Computed values

Formula, Symmetry, System, Method, Remark, Result
"F atom transfer from adsorbed SiCl₃F to the Si-terminated NiSi₂(111) surface, leaving SiCl₃*", -, -, rev-vdW-DF2, "this method missed its lab check; only an estimate, as no saddle converged", activation barrier from the adsorbed reactant 0.80 eV; energy of the transition state relative to the gas-phase reactant 0.40 eV
Be-doped monoclinic Hf₀.₅Zr₀.₅O₂ (P21/c) with Be on 3.12% of cation sites and charge-compensating vacancies on 1.56% of O sites, -, "+2% biaxial strain relative to the polar phase's (111) plane, lowest-energy orientation for this phase, one Zr₁₆Hf₁₅BeO₆₃ SQS cell", r2SCAN+rVV10, -, mean Bader charge of Be 1.76 e; mean Bader charge of Hf 2.72 e; mean Bader charge of Zr 2.68 e; mean Bader charge of O -1.35 e
amorphous In-Ga-Zn oxide (In:Ga:Zn = 2:1:3), -, "O atom (bonded to 1 In, 1 Ga and 2 Zn at 1.86 to 2.20 Å) (the higher in coupling of 2 such), defect-free, quenched sample 2", HSE06 on r2SCAN geometries, such values missed their lab check; a learned potential made the glass, quadrupole coupling C_Q of ¹⁷O 2.75 MHz
COH* dissociation to OH* + C* over the Si-terminated C54-TiSi₂(111) slab, -, -, harmonic transition-state theory on r2SCAN+rVV10//rev-vdW-DF2, the same calculation in rev-vdW-DF2 missed its lab check on barriers; the surface itself rearranges, "log10 of the backward rate constant in s⁻¹ (300 °C, per site at unit coverages) -4.2"
amorphous oxide of Ga and Zn in the atomic ratio 1:1, -, "Zn atom (bonded to 4 O; 3.26 Å from the defect) at interstitial H (charge -1; as H on metal; nearest metals Ga at 1.6 Å, Zn at 2.4 Å, Ga at 3.0 Å, Ga at 3.2 Å and Zn at 3.3 Å)", LAK on r2SCAN geometries, such values missed their lab check; a learned potential made the glass; usually not the lowest form at this charge, quadrupole coupling C_Q of ⁶⁷Zn 19.4 MHz
rhombohedral LaAlO₃, -, "H interstitial, minimum-energy configuration at every charge state", DFT (r2SCAN), not checked against measurements, transition level above valence band (+1/-1) 3.43 eV
AlN, P6₃mc, "(101̄0) cleavage through a layer of interstitial N, wurtzite-type, 1 N for every 4 primitive cells of the plane (1.62 per nm²), no net charge on the cell, split across a 1.79 Å gap between atomic layers to leave Al and N outermost on both faces", DFT (r2SCAN), -, "rigid separation energy (rigidly separated, far apart) 5.999 J/m²"
polar orthorhombic (Pca21) Hf0.5Zr0.5O2 with Sc on 6.25% of the cation sites and compensating vacancies on 1.56% of the O sites, -, "clamped to the polar phase's (001) plane at +1% biaxial strain, in its own lowest orientation, one quasi-random Hf15Zr15Sc2O63 cell", DFT-PBEsol, not checked against measurements, energy relative to the polar Pca21 film -5.2 meV per formula unit
bare RuAl(110), -, "C atom (in CO; bonded to O, and to 2 Ru and Al of the surface) of reacted Cr(CO)6 (split into C5CrO5 (on Al and Ru) and CO (on Al and Ru)), coverage 1.00 per nm²", r2SCAN on r2SCAN+rVV10 geometries, other products may be lower, "Bader charge of C (ground state) 0.55 e; Bader charge of C (with the core hole, counting its charge) -0.12 e; adsorbate's gain of Bader electrons with the core hole (which overstates the charge transfer) 1.10"
amorphous Ga2O3, -, "Ga atom (neighbours O at 1.89, 1.93, 1.94 and 1.99 Å; H at 1.62 Å; nearest metal Ga at 2.78 Å; 1.62 Å from the defect) at an O vacancy holding one H (charge 0; as H on metal; the missing O was bonded to 3 Ga; nearest metals Ga at 1.8 Å, Ga at 2.0 Å, Ga at 2.2 Å, Ga at 3.2 Å and Ga at 3.3 Å)", HSE06 on r2SCAN geometries, a learned potential made the glass; this form is never the stable one in HSE06, net s spin on the atom (in its PAW sphere) 0.023 electrons; net p spin on the atom (in its PAW sphere) 0.024 electrons; net d spin on the atom (in its PAW sphere) 0.004 electrons
"(100) surface of Si₀.₅Ge₀.₅ with each dimer capped by OH at silicon and H at germanium, the groups alternating sides along the row", -, "surface Si atom (bonded to O, 2 Si and Ge; 1.6 Å below the surface's top heavy atom)", PBEsol ΔSCF on r2SCAN+rVV10 geometries, one random arrangement of the alloy, "core-level Si 2p3/2 binding energy (from the vacuum level, calibrated to one measured line) 104.54 eV; core-level Si 2p3/2 binding-energy shift (relative to the substrate's own line) 0.78 eV"
Ca-substituted perovskite BaTiO₃ (4 Ca on Ba sites per 8 formula units), -, "1 SQS, SG Pmm2, stress = 0, pseudocubic a ≤ b ≤ c", r2SCAN+rVV10, "not checked against measurements; the perovskite cell's tilts and polarity may come from its cation order; the cell is polar, so this may be a frozen ferroelectric's response; includes local shifts around the defects", ionic polarization from formal charges 37.1 μC/cm²
HfZrO₄, Pc, "W at the Hf position, total magnetic moment 1 μB for q = +1 and 2 μB for q = 0", DFT (r2SCAN), -, mass-weighted displacement ΔQ between the charge states (+1/0) 1.50 amu^½ Å; largest displacement of an atom between the charge states (+1/0) 0.10 Å
single Ga atom on freestanding pristine monolayer MoTe₂ in the 1H phase, -, at the highest point of the minimum-energy path through the sheet, r2SCAN+rVV10, -, deformation energy of the sheet 3.14 eV
layer of adsorbed SiF on silicon-terminated TaSi₂ (101̄2), -, surface cell area 1.53 nm², rev-vdW-DF2, the surface itself rearranges; at best metastable in rev-vdW-DF2, work function (12.4 per nm²) 6.42 eV; mean Bader charge per adsorbate (12.4 per nm²) -0.09 e
monolayer GaS on a polar monolayer of α-In2Se3, -, "2×2 on √3×√3 cells, rotated by 30°, the polar layer strained to fit, the polar layer's dipole towards GaS, which lies on its fourfold side", optB86b-vdW, not checked against measurements, valence band maximum relative to the vacuum above -5.387 eV; conduction band minimum relative to the vacuum above -4.666 eV
amorphous InGaZnO₄ (a-InGaZnO₄), -, "Ga atom (bonded to 5 O at 1.86 to 2.12 Å), sample 8, generated by quenching, no defect introduced", LAK on r2SCAN geometries, such values missed their lab check; a learned potential made the glass, quadrupole coupling C_Q of ⁷¹Ga -19.0 MHz
Al-for-Ni substitution at the Σ5 (210)[001] symmetric tilt grain boundary in NiAl of CsCl type, -, "substituting on the most open Ni site, one antisite atom per 0.73 nm²", DFT (r2SCAN), not checked against measurements, segregation energy from a substitutional site in bulk NiAl (negative if bound) -0.15 eV
free pair of neutral boron and silver atoms, -, "lowest electronic state found, unrestricted calculation", scalar-relativistic r2SCAN, -, net number of unpaired spins (0.4 Å apart) 2; net number of unpaired spins (0.45 Å apart) 2; net number of unpaired spins (0.5 Å apart) 2; net number of unpaired spins (0.6 Å apart) 2; net number of unpaired spins (0.7 Å apart) 0.00; net number of unpaired spins (0.8 Å apart) 0.00
"amorphous multicomponent oxide with In, Ga and Zn cations in a mole ratio of 2:1:2", -, "Zn atom (bonded to 4 O; 3.08 Å from the defect) at an O vacancy (charge 0; the missing O was bonded to 1 In and 3 Zn; nearest metals Zn at 1.5 Å, Zn at 1.6 Å, In at 2.0 Å, Zn at 3.1 Å and Ga at 3.6 Å)", LAK on r2SCAN geometries, such values missed their lab check; a learned potential made the glass, quadrupole coupling C_Q of ⁶⁷Zn 30.1 MHz
"V_N near the interface of SiO₂ and Si₃N₄, with SiO₂ on top", -, "at a depth of 1.8 Å in amorphous Si₃N₄ from interface 1, 3-fold coordinated by Si", DFT (r2SCAN), one site in one model; the defect moves or rebonds away from this site; the same calculation in HSE06 missed its lab check, effective correlation energy U (charge 0) -0.02 eV
AlAs, -, "Sb at the As position, neutral defects at 1e20 cm⁻³", HSE06 (partly with r2SCAN force constants) + T-matrix and Boltzmann transport, the same calculation in r2SCAN missed its lab check, mean phonon-defect scattering rate from the force-constant change alone (0.5 THz) 0.0010 ns⁻¹; mean phonon-defect scattering rate from the force-constant change alone (1 THz) 0.019 ns⁻¹; mean phonon-defect scattering rate from the force-constant change alone (1.5 THz) 0.15 ns⁻¹; mean phonon-defect scattering rate from the force-constant change alone (2 THz) 0.88 ns⁻¹; mean phonon-defect scattering rate from the force-constant change alone (3 THz) 15 ns⁻¹; mean phonon-defect scattering rate from the force-constant change alone (4 THz) 10 ns⁻¹
corundum (Al₂O₃), -, Ti interstitial, hybrid DFT (HSE06), a lower state may be missing; the guest may have taken a host atom's site; a further charge may be stable; this method missed its lab check, highest stable charge 4 e
GaN, -, "V_N, net charge +1 per defect, number density 1 x 10^20/cm^3, scattering by free charge carriers excluded", PBEsol (partly with r2SCAN force constants) + T-matrix and Boltzmann transport, the same calculation in r2SCAN missed its lab check on dopants that give free carriers; the defect's scattering is probably a little low; a lower structure may have been missed; this charge state may not be the stable one, mean phonon-defect scattering rate (1 THz) 0.18 ns⁻¹; mean phonon-defect scattering rate (1.5 THz) 1.3 ns⁻¹; mean phonon-defect scattering rate (2 THz) 11 ns⁻¹; mean phonon-defect scattering rate (3 THz) 130 ns⁻¹; mean phonon-defect scattering rate (4 THz) 43 ns⁻¹; mean phonon-defect scattering rate (6 THz) 64 ns⁻¹
"monoclinic Ga₂O₃ (β phase, C2/m) with a substitutional Al density of 6.3×10²⁰/cm³ (1.67% of the Ga lattice sites)", -, "charge-neutral periodic doping, site bonded to 6 oxygen atoms, cell fixed to the undoped r2SCAN lattice, dopant site symmetry m, no spin-orbit interaction", LAK on r2SCAN geometries, "not checked against measurements; another form is close in energy, and other methods may prefer it", shift of the valence band edge on doping (aligned at the host's cores) 0.007 eV; spectral weight kept by the valence band edge 100 %; share of the valence band edge on Al 0.0 %; shift of the conduction band edge on doping (aligned at the host's cores) 0.015 eV; spectral weight kept by the conduction band edge 100 %; share of the conduction band edge on Al 0.4 %
α-cristobalite SiO₂(101) with 4.9 Q³ silanols/nm², -, "C atom (in C4H12NSi; bonded to 2 H, N and C; one of 2 alike) of the adsorbed product of the step O-H* + SiH2(NEt2)2 → O-SiH2(NEt2)* + HNEt2, coverage = 0.61/nm2", PBEsol ΔSCF on r2SCAN+rVV10 geometries, not checked against measurements; the product may have lower forms, "core-level C 1s binding-energy shift (relative to C bonded to 2 H, N and C in gaseous SiH2(NEt2)2) 0.05 eV"
gas-phase dissociation ZnCl(NEtMe)⁺ → ZnCl + NEtMe⁺ (rearranged), -, -, ωB97M-V//ωB97X-D3(BJ), not checked against measurements, dissociation energy at 0 K 0.29 eV
"atomic O adsorbed on hydroxylated bixbyite In2O3(111), with 3.4 bridging OH per nm²", -, adsorbate loading of 0.56 per nm², ωB97M-V//r2SCAN+rVV10, not checked against measurements; a bond of the surface opens, adsorption energy (negative if bound) -2.09 eV; adsorption energy (against half a free O2 molecule) 0.58 eV
OH-terminated m-ZrO₂(1̄11) (4.5 bridging OH nm⁻²), -, "C atom (in C6H5S; bonded to 2 C and S) of reacted PhSH (split into C6H5S (on Zr) and H (on O)), coverage = 0.75/nm2", PBEsol ΔSCF on r2SCAN+rVV10 geometries, not checked against measurements; other products may be lower, core-level C 1s binding-energy shift (relative to C bonded to 2 C and S in gaseous PhSH) -1.65 eV
polar orthorhombic (Pca21) Hf0.5Zr0.5O2 with Sr on 6.25% of the cation sites and compensating vacancies on 3.12% of the O sites, -, "(111) film at +2% biaxial strain, one quasi-random Hf15Zr15Sr2O62 cell", r2SCAN+rVV10, not checked against measurements, lattice constant a 5.308 Å; lattice constant b 5.090 Å; lattice constant c 5.145 Å
"TiN(111) with a monolayer of O occupying the next N sites and an H:O ratio of 1:3 in that layer, versus amorphous SiO₂ with 4.1 OH per nm²", -, "initial uptake of HfCl4 after the inhibitor trimethoxy(propyl)silane (100 Pa; a full layer wherever it stays), precursor partial pressure 10 Pa", transition-state theory on rev-vdW-DF2//r2SCAN+rVV10 (no better than guessing on published processes), "this method missed its lab check on sticking probabilities; first steps on ideal surfaces, not a film's selectivity; one patch of a glass that a learned potential made; the slab has a lower form; this approach missed its lab check on selectivity; uptake on oxidised TiN may be too high", log10 of the uptake rate on oxidised TiN over that on SiO2 (150 °C) 0.1; log10 of the uptake rate on oxidised TiN over that on SiO2 (250 °C) 0.4; log10 of the uptake rate on oxidised TiN over that on SiO2 (350 °C) 1.0
"MoS₂-on-WS₂-on-MoS₂ trilayer whose bottom, middle and top layers occupy AbA, BcB and CaC sites", -, "site order bottom to top, uppercase = anion, coherently strained layers", DFT (LDA), not checked against measurements, valence band maximum relative to the vacuum above -5.497 eV; conduction band minimum relative to the vacuum above -4.531 eV